First-principles data

crystal & symmetry & case & theory & result \\
\hline
Ti$_{3}$VC$_{2}$P$_{2}$ & P$\bar{3}$m1, No. 164 & +3.6% uniaxial strain along [0001] & PBEsol & density of states within about 0.4 eV of the Fermi level 0.439 states/eV per atom; energy relative to the unstrained cell 12.23 meV/atom; uniaxial stress, positive in tension 9.168 GPa \\
Mn$_{2}$Ir$_{5}$Rh$_{5}$ & Pmmm, No. 47 & +4.5% shear strain between [010] and [100] & TM & density of states within about 0.4 eV of the Fermi level 1.018 states/eV per atom; spin polarisation near the Fermi level 24.35 %; largest spin moment on one atom 2.909 μB \\
Mo4CrW5Co2 & C2/m & on the lattice of Mo4Mn5CrCo2 & PBEsol & density of states within about 0.4 eV of the Fermi level 0.879 states/eV per atom; shear modulus (Hill average) 190.8 GPa; Young's modulus (Hill average) 518.9 GPa; Poisson's ratio (Hill average) 0.359; longitudinal speed of sound in a polycrystal 7.140 km/s; transverse speed of sound in a polycrystal 3.344 km/s \\
SnPt$_{3}$Te$_{8}$ & P$\bar{3}$m1, No. 164 & +1% biaxial strain in the (0001) plane & rev-vdW-DF2 & density of states within about 0.4 eV of the Fermi level 0.411 states/eV per atom; energy relative to the unstrained cell 2.069 meV/atom; mean in-plane stress, positive in tension 1.234 GPa \\
Y$_{3}$Cu$_{2}$Pd$_{2}$Ga$_{4}$ & Cm, No. 8 & - & r2SCAN & density of states within about 0.4 eV of the Fermi level 0.559 states/eV per atom \\
Y$_{2}$Ge$_{2}$Te$_{7}$ & C2/m, No. 12 & - & r2SCAN-L & density of states within about 0.4 eV of the Fermi level 0.364 states/eV per atom \\
Mn$_{3}$Pt$_{5}$ & P2/m, No. 10 & +1% biaxial strain in the (001) plane, other dimensions held & r2SCAN & density of states within about 0.4 eV of the Fermi level 0.517 states/eV per atom; largest spin moment on one atom 4.006 μB \\
In6AlAs2Bi5 & Cm & - & r2SCAN & density of states within about 0.4 eV of the Fermi level 0.069 states/eV per atom \\